Computed values

zinc silicate phase II, Si_Zn by r2SCAN with HSE06 band edges (remark: further charges may be stable) => charge-state transition level (2+/+) referenced to the VBM 4.50 eV, charge-state transition level (2+/+) under the CBM 0.24 eV, charge-state transition level (+/0) referenced to the VBM 4.57 eV, charge-state transition level (+/0) under the CBM 0.17 eV